Formula & Case & Functional & Remark & Reaction threshold energy from thermochemistry at 0 K [eV] \\
\hline
gas-phase dissociative ionization e⁻ + P(NMe2) → P + NMe2⁺ (rearranged) + 2 e⁻ & - & r2SCAN-D4//ωB97X-D3(BJ) & not checked against measurements & 8.66 \\
reaction La(OAc)$_{3}$(g) + e⁻ → La(OAc)$_{2}$⁺(g) + OAc⁻(g) + e⁻ & - & ωB97M-V//ωB97X-D3(BJ) & not checked against measurements & 7.69 \\
gas-phase dissociative ionization e⁻ + LaCl$_{3}$(py) → LaCl$_{3}$⁺ + pyridine + 2 e⁻ & py: pyridine & r2SCAN-D4//ωB97X-D3(BJ) & not checked against measurements & 11.21 \\
dissociative electron capture by gaseous CuCl(PF$_{3}$) to give Cu(PF$_{3}$)⁻ and atomic chlorine & - & CCSD(T)//ωB97X-D3(BJ) & not checked against measurements & 3.71 \\
gas-phase dissociative ionization e⁻ + BMe2(CH2SiMe3) → BMe2⁺ + CH2SiMe3 + 2 e⁻ & - & r2SCAN-D4//ωB97X-D3(BJ) & not checked against measurements & 10.27 \\
the gas-phase dissociative ionization e⁻ + AsCl2(hmds) → AsCl(hmds) + Cl⁺ + 2 e⁻ & hmds: bis(trimethylsilyl)amido & r2SCAN-D4//ωB97X-D3(BJ) & not checked against measurements & 16.24 \\
gas-phase ion-pair formation e⁻ + Zr(NMe2)3(O2CH) → Zr(NMe2)2(O2CH)⁺ + NMe2⁻ + e⁻ & - & r2SCAN-D4//ωB97X-D3(BJ) & not checked against measurements & 8.35 \\
gas-phase ion-pair formation e⁻ + LaCl3(NMe3) → LaCl3⁻ + NMe3⁺ + e⁻ & - & B2GP-PLYP-D3(BJ)//ωB97X-D3(BJ) & not checked against measurements & 7.89 \\
gas-phase dissociative electron attachment e⁻ + CrO2(OiPr)2 → CrO2(OiPr)⁻ + OiPr & - & r2SCAN-D4//ωB97X-D3(BJ) & not checked against measurements; the double hybrid and the other functionals disagree & 1.29 \\
gas-phase dissociative ionization e⁻ + Ru(CO)2(tBu-dad) → Ru(CO)2⁺ + tBu-dad + 2 e⁻ & tBu-dad: 1,4-di-tert-butyl-1,4-diazabutadiene & PBE0-D3(BJ)//ωB97X-D3(BJ) & not checked against measurements; a ground state's spin is unsure & 10.41 \\
gas-phase ion-pair formation e⁻ + ScPhCl2 → ScPhCl⁺ + Cl⁻ + e⁻ & - & CCSD(T)//ωB97X-D3(BJ) & not checked against measurements & 7.96 \\
gas-phase dissociative electron attachment e⁻ + CoCp(C2Me2) → Co(C2Me2) + Cp⁻ & C2Me2: 2-butyne & ωB97M-V//ωB97X-D3(BJ) & not checked against measurements; a ground state's spin is unsure & 2.36 \\
gas-phase ion-pair formation e⁻ + Co(CO)(NO)(NCMe) → Co(CO)(NO)⁻ + MeCN⁺ + e⁻ & NCMe: acetonitrile & CCSD(T)//ωB97X-D3(BJ) & not checked against measurements; some of this molecule's thresholds have a large triples correction & 12.02 \\
the gas-phase dissociative ionization e⁻ + CrCp(CO)2(NO) → CrCp(CO)2 + NO⁺ + 2 e⁻ & - & ωB97M-V//ωB97X-D3(BJ) & not checked against measurements; far from the other functionals; the double hybrid and the other functionals disagree & 11.45 \\
the gas-phase dissociative ionization e⁻ + ScCl2(NiPr2) → ScCl2 + NiPr2⁺ (rearranged) + 2 e⁻ & - & r2SCAN-D4//ωB97X-D3(BJ) & not checked against measurements & 8.66 \\
gas-phase dissociative ionization e⁻ + As(NH2)(OtBu)2 → As(NH2)(OtBu) + OtBu⁺ (rearranged) + 2 e⁻ & - & r2SCAN-D4//ωB97X-D3(BJ) & not checked against measurements & 8.99 \\
gas-phase ion-pair formation e⁻ + Nb(O)HEt2 → Nb(O)Et2⁺ + H⁻ + e⁻ & - & PBE0-D3(BJ)//ωB97X-D3(BJ) & not checked against measurements & 8.72 \\
the gas-phase ion-pair formation e⁻ + NiCl2(OMe2) → NiCl2⁻ + Me2O⁺ + e⁻ & - & CCSD(T)//ωB97X-D3(BJ) & not checked against measurements & 7.87 \\
gas-phase dissociative electron attachment e⁻ + CoCp(CO)(thf) → CoCp(CO)⁻ + THF & thf: tetrahydrofuran & B2GP-PLYP-D3(BJ)//ωB97X-D3(BJ) & not checked against measurements; a ground state's spin is unsure; spin-contaminated & -0.54 \\
gas-phase ion-pair formation e⁻ + CoCp(NMe3) → Co(NMe3)⁺ + Cp⁻ + e⁻ & - & B2GP-PLYP-D3(BJ)//ωB97X-D3(BJ) & not checked against measurements & 7.42 \\
gas-phase dissociative electron attachment e⁻ + SnH(NMe2)2 → Sn(NMe2)2 + H⁻ & - & CCSD(T)//ωB97X-D3(BJ) & not checked against measurements & 0.39 \\
gas-phase dissociative ionization e⁻ + Sn(SMe)4 → Sn(SMe)3 + SMe⁺ (rearranged) + 2 e⁻ & - & ωB97M-V//ωB97X-D3(BJ) & not checked against measurements & 10.67 \\
the gas-phase dissociative ionization e⁻ + PMe2(NiPr2) → PMe(NiPr2) + CH3⁺ + 2 e⁻ & - & B2GP-PLYP-D3(BJ)//ωB97X-D3(BJ) & not checked against measurements & 12.69 \\
gas-phase ion-pair formation e⁻ + PMe2(NiPr2) → PMe(NiPr2)⁺ + CH3⁻ + e⁻ & - & ωB97M-V//ωB97X-D3(BJ) & not checked against measurements & 8.83 \\